a-InGaZnO4 (cooling rate 3 K/ps), Zn atom (bonded to 4 O; 3.25 Å from the defect) at an O vacancy holding one H (charge +1; as H on metal; the missing O was bonded to 2 In and 1 Ga; nearest metals Ga at 1.8 Å, In at 2.0 Å, In at 2.4 Å, Zn at 3.2 Å and Zn at 3.3 Å); HSE06 on r2SCAN geometries (remark: such values missed their lab check; a learned potential made the glass; the sign means little, as η is near 1); ⁶⁷Zn quadrupolar coupling constant C_Q -16.9 MHz